Calculated properties

rhombohedral ordered In₀.₂₅Al₀.₇₅Sb (R3m); r2SCAN+D4; computed smallest direct gap 1.191 eV